{"formula": "half-Heusler LiZnAs", "xc": "r2SCAN+rVV10", "magnetic moment [μ_B/atom]": 0.00}